Calculated properties

r2SCAN+rVV10 run on aminated monoclinic HfO2(001), with 3.8 bridging NH2 and 3.8 bridging OH per nm², reaction N-H* + ZnEt2 → N-ZnEt* + C2H6 (first ligand exchange), 1.06 nm² cell finished: saddle-point distance R(H···C) of the bond formed in the reaction = 1.40 angstrom, saddle-point distance R(Zn···N) of the bond formed in the reaction = 2.28 angstrom, TS bond length of the scissile N-H bond = 1.41 angstrom, TS bond length of the scissile Zn-C bond = 2.19 angstrom, lower bound for the imaginary frequency ν‡ at the saddle point = 1363 cm⁻¹
r2SCAN+rVV10 run on α-cristobalite SiO2(101) with 4.9 single silanols per nm², reaction Zn-O-H* + ZnEt2 → Zn-O-ZnEt* + C2H6 (next cycle's ligand exchange; following O-H* + ZnMe2 → O-ZnMe* + CH4 and then O-ZnMe* + H2O → O-Zn(OH)* + CH4; the grafted Zn is bonded to one O and one OH of the surface), 1.63 nm² cell (remark: the reference surface relaxed to a lower form) finished: saddle-point distance R(H···C) of the bond formed in the reaction = 1.42 angstrom, saddle-point distance R(Zn···O) of the bond formed in the reaction = 2.13 angstrom, TS bond length of the scissile O-H bond = 1.24 angstrom, TS bond length of the scissile Zn-C bond = 2.15 angstrom, lower bound for the imaginary frequency ν‡ at the saddle point = 1241 cm⁻¹